Calculated properties

With SevenNet-0 (machine-learned potential), we obtain for a neutral Pb-on-Nb antisite in BaPbNb2O6 (Fm-3m) (30-atom cell, from the pure elements) a formation energy of 3.18 eV.